Simulation summary

With r2SCAN+D3(BJ), we obtain for an ultrathin sheet of Sn3S4Se2 [R3] (2 layers) a cleavage energy of 0.30 J/m^2.
With r2SCAN+D3(BJ), we obtain for an ultrathin sheet of ordered VSnS1.5Se2.5 [Cm] (1 layer) (remark: doubtful) a cleavage energy of 0.36 J/m^2.